Calculated properties

compound; symmetry; system; functional; remark; result
N₂H₄* → 2 NH₂* on Cp-precovered Ru(0001) (1.9 Cp/nm²); -; cell cross-section 1.59 nm^2; r2SCAN+rVV10//rev-vdW-DF2; not checked against measurements; reaction energy relative to isolated adsorbed species, without coadsorbate interactions -2.01 eV
non-crystalline In–Ga–Zn oxide with [In]:[Ga]:[Zn] = 1:3:6; -; "In atom (bonded to 5 O; 3.45 Å from the defect) at an O vacancy holding one H (charge +1; as H on metal; the missing O was bonded to 1 In, 1 Ga and 1 Zn; nearest metals Ga at 2.0 Å, Zn at 2.3 Å, In at 2.7 Å, Zn at 3.3 Å and Zn at 3.5 Å)"; DFT-r2SCAN; "not checked against measurements; a learned potential made the glass; includes a lasting rearrangement of the glass; without the cell's charged background, about 0.2 eV higher per unit of positive charge; with the core hole its sign may differ"; "In 1s binding energy shift in the initial-state approximation, relative to the In mean in the pristine film -0.23 eV; initial-state In 1s core-level binding energy shift relative to the same atom in the defect-free structure -0.01 eV"
SiH₂Cl⁻ formation from gaseous Si₂H₅Cl by electron-induced dipolar dissociation with loss of SiH₃⁺; -; parent molecule: chlorodisilane; B2GP-PLYP-D3(BJ)//ωB97X-D3(BJ); not checked against measurements; 0 K thermochemical threshold energy 9.48 eV
monoclinic AlCu; C2/m, monoclinic; Al randomly substituted for Cu, 3.0 defects per 100 lattice sites, i.e. 6% of the Cu sublattice; DFT-PBEsol; -; "atomic RMSD from ideal lattice sites 0.06 Å; largest principal strain against the perfect crystal at equal volume (in any cell, uncertain by up to 2 points) 0.7 %"
ZnTe; -; Ni-on-Zn substitution; DFT-HSE06; this method missed its lab check on levels; "ZPL energy for electron capture by the 0 charge state 1.33 eV; reorganisation energy λ for electron capture by a centre of charge 0 0.17 eV; mean phonon energy Eph for capture of an electron by the 0 charge state 19 meV; lower bound on the Huang–Rhys factor S for electron capture in charge state 0 9.1; classical nonradiative multiphonon (NMP) barrier for electron capture in charge state 0 1.99 eV; emission peak energy for radiative electron capture in charge state 0 1.16 eV"
one chlorine atom introduced into the amorphous MoN structure; -; in one cell, at the highest saddle of the easiest endless path, with nearby atoms Mo 2.24, Mo 2.32, Mo 2.41, Mo 2.43, N 2.44, N 2.47, N 2.56 Å away; DFT-r2SCAN; "a learned potential made the glass; no mode is imaginary here, as the unstable one also moves the host"; "frequency of the lowest of three localized Cl vibrations with the host held fixed 281 1/cm; second-highest of the three vibrational frequencies of Cl in the frozen host 344 1/cm; vibrational frequency ν_max of Cl (highest of 3 modes, fixed host) 458 1/cm"
amorphous SiO2 with 4.1 OH per nm²; -; "reaction [C6H4N3]* + Hf(NMe2)4 → NMe2* + [C6H4N3]Hf(NMe2)3 (Hf(NMe2)4 = tetrakis(dimethylamido)hafnium) at a full inhibitor layer of benzotriazole (bound by benzotriazole + OH* → C6H4N3* + H2O; 2.1 per nm²), less one molecule per cell,, 1.45 nm² cell, gas at 10 Pa"; transition-state theory on optB88-vdW//r2SCAN+rVV10; "not checked against measurements; an unconfirmed saddle; one patch of a glass that a learned potential made; the reference layer relaxed to a lower form; the slab has a lower form; with estimated vibrations"; "Arrhenius Ea of the reaction from the adsorbed state at 250 °C 0.39 eV; log10 of the rate constant from the adsorbed state in s⁻¹ at 250 °C 9.4; decadic logarithm of the reverse reaction rate constant, k in s⁻¹, at 250 °C 2.1; log10 of the reactive sticking probability at 250 °C -1.0"
dissociative ionization of gaseous CrO(OH) into Cr(OH) + O⁺ + 2 e⁻ by electron impact; -; -; PBE0-D3(BJ)//ωB97X-D3(BJ); not checked against measurements; 0 K thermochemical threshold energy 18.87 eV
am-InGaZnO₄; -; "O atom (bonded to 1 Ga and 2 Zn; 3.19 Å from the defect) at an O vacancy holding one H (charge +1; as H on metal; the missing O was bonded to 1 In, 1 Ga and 1 Zn; nearest metals Ga at 2.0 Å, Zn at 2.0 Å, In at 2.5 Å, Zn at 3.2 Å and In at 3.4 Å)"; HSE06 on r2SCAN geometries; "such values missed their lab check; a learned potential made the glass"; ¹⁷O quadrupole coupling constant (C_Q) 5.62 MHz
the gas-phase reaction TiCl2(OH)2 → TiCl(OH)2 + Cl; -; -; a collision-limit estimate on PBE0-D3(BJ); not checked against measurements; "log10 of an upper bound on the high-pressure rate constant in s⁻¹ at 200 °C -26.0; log10 of an upper bound on the high-pressure rate constant in s⁻¹ at 300 °C -18.5; log10 of an upper bound on the high-pressure rate constant in s⁻¹ at 400 °C -13.2"
bare (111)-oriented iridium surface; -; "C atom (bonded to H and 2 C, and to Ir of the surface; one of 2 alike) of intact adsorbed pyrrole, 0.98 nm⁻² coverage"; r2SCAN+rVV10; -; "d(C–H) 1.08 Å; shortest C–C bond 1.43 Å; max. C-C bond distance 1.48 Å; C–Ir bond length to the surface 2.17 Å; vertical distance above the highest heavy atom of the adsorbate-free surface 2.2 Å"
GaN (wurtzite, compensated vacancies, cation sites 4.17% vacant, N sites 4.17% vacant); -; Ga₄₆N₄₆ periodic cell, no epitaxial constraint, relaxed lattice; DFT-PBEsol; -; "static k value perpendicular to the c-axis at fixed strain 10.38; c-axis static dielectric constant, strain-clamped 12.67"
Mo((CH3)3CN)(N(CH3)2)2 adsorbed on Mo(110) precovered with 9.1 O per nm²; -; cell cross-section 1.75 nm^2; rev-vdW-DF2; -; "q_ads (Bader) -0.31 e; change in work function due to adsorption -1.24 eV; highest-frequency harmonic mode of the adsorbate 3059 1/cm"
N replacing O near the interface of an amorphous Al₂O₃ layer on amorphous InGaZnO₄; -; a-InGaZnO₄ side of interface 1, d = 2.5 Å; DFT-r2SCAN; "one site in one model; the glass itself may hold the carrier; a nearby site is lower; a lower state of another sort isn't counted; includes a wider rearrangement of the stack; the same calculation in HSE06 missed its lab check"; Et − Ev (+2/+1), a-InGaZnO₄ 0.84 eV
the gas-phase dissociative ionization e⁻ + ZnCpMe → ZnCp + CH3⁺ + 2 e⁻; -; -; B2GP-PLYP-D3(BJ)//ωB97X-D3(BJ); not checked against measurements; 0 K thermochemical threshold energy 12.75 eV
reaction Ni(CH2CHCH2)(Cp)* + H* → Ni(Cp)* + CH3CHCH2* on Ni-terminated δ-Ni2Si(100) (axes b < a < c); -; -; harmonic transition-state theory on RPBE//rev-vdW-DF2; only an estimate, as no saddle converged; "log10 k_fwd (s⁻¹ per site, unit coverages) at 200 °C 5.5; log10 k_fwd (s⁻¹ per site, unit coverages) at 300 °C 6.9; log10 k_fwd (s⁻¹ per site, unit coverages) at 400 °C 7.9; log10 of the reverse rate coefficient in s⁻¹ per surface site at 300 °C, for unit coverages of the reacting species -1.6"
gaseous HfF2(OH); -; name: difluoro(hydroxo)hafnium; ωB97M-V without VV10//ωB97X-D3(BJ); -; magnitude of the dipole moment 2.56 D
interstitial H near the HfO₂/Si(001) interface; -; 0.6 Å into the Si from interface 1, the upper (001) face of Si against HfO2, bonded to 1 O at charge +1, bonded to 1 Hf + 1 Si at charge -1; DFT-r2SCAN; "one site in one model; a metastable level in HSE06; the same calculation in HSE06 missed its lab check"; 0/-1 CTL with respect to the VBM of Si 0.24 eV
a 5-atom Nb cluster on W(110); -; lowest heaped or upright form; r2SCAN+rVV10; -; "smallest Nb-Nb separation within the cluster 2.40 Å; closest contact with a surface W atom 2.47 Å; qB(cluster) 1.31 e; net Hirshfeld spin moment of the cluster 0.0 μ_B; binding energy of the cluster to the surface, relative to the free cluster in the same frozen geometry (positive if bound) 19.67 eV"
adsorbed SiH₄ on a hydroxylated α-Al₂O₃(0001) slab with 5.1 terminal OH and 5.1 bridging OH per square nanometre; -; molecular adsorption, coverage 0.73 nm⁻²; ωB97M-V//r2SCAN+rVV10; not checked against measurements; E_ads (negative for stable adsorption) -0.30 eV
fluorinated bixbyite In2O3(111), with 3.4 F per nm²; -; reaction In* + 3 F* + Ga(NMe2)3(g) → In vacancy + InF2(NMe2)(g) + GaF(NMe2)2(g) at a top In atom (originally bonded to 3 O and 3 F), 1.78 nm² cell; RPBE//r2SCAN+rVV10; r2SCAN+rVV10 missed its lab check on which materials etch; overall reaction energy, normalized per atom removed 3.41 eV
gaseous CoO2; -; name: cobalt dioxide; ωB97M-V//ωB97X-D3(BJ); "a ground state's spin is unsure; spin-contaminated"; multiplicity of the electronic ground state 4
gaseous NbMe2; -; name: dimethylniobium; B2GP-PLYP-D3(BJ)//ωB97X-D3(BJ); "not checked against measurements; a ground state's spin is unsure"; "adiabatic electron affinity 0.54 eV; vertical detachment energy of the anion 0.68 eV"
gaseous Ta(O)H(OiPr)2⁻; -; doublet, anion of: hydridodiisopropoxooxotantalum; ωB97X-D3(BJ); the ion is at best metastable; zero point energy (ZPE) 5.568 eV